Computed values

At the r2SCAN+rVV10 level, ThRhSb in F-43m shows a density ρ of 10.18 g/cc, a formation energy ΔE$_{cp}$ relative to the most competing phases of -100 meV per atom and an energy of cohesion of 6.15 eV/atom.